r²SCAN gives the C–S complex (CO–SO) in monoclinic hafnium oxide (charge +4, at a 3-fold site of O, C1 symmetry, atom: the defect's C, with 2 O and 2 Hf as neighbours) a maximum eigenvalue of the atom's 3×3 on-site Hessian block (all other atoms frozen) of 51.8 eV/Å², an on-site force constant along the intermediate principal axis (all other atoms fixed) of 41.1 eV/Å² and an on-site IFC (softest axis, other atoms fixed) of 13.4 eV/Å².

ωB97M-V//ωB97X-D3(BJ) gives Cl⁺ elimination from B(GeH3)Cl2⁺ in vacuum to yield B(GeH3)Cl (remark: not checked against measurements) a dissociation energy (T = 0 K) of 8.62 eV.